PdNaKS2(010) [Cmc21, orthorhombic], 16.5 Å film / DFT (PBEsol) / IP 3.61 eV
Li2O(100) [P42/mnm, tetragonal], 10.7 Å film / r2SCAN meta-GGA / IP 3.35 eV
BaHOBr(010) [Pnma, orthorhombic], 4.3 Å film / r²SCAN+rVV10 / IP 6.68 eV
BiSbTe3 [R3m, rhombohedral], isolated sheet, 3 layers / r²SCAN+D3(BJ) (remark: doubtful) / IP 5.05 eV
GaInSe3 [Cmc21, orthorhombic], isolated sheet, 2 layers / rVV10 / IP 6.18 eV
Ga2BAs3(100) [I-4m2, tetragonal], 9.4 Å film / MS-PBEl / IP 4.55 eV
K2CsCl3(010) [Immm, orthorhombic], 13.1 Å film / vdW-DF-C09 / IP 5.67 eV
RbCsSb2S4(100) [C2, monoclinic], 11.8 Å film / HSEsol / IP 5.09 eV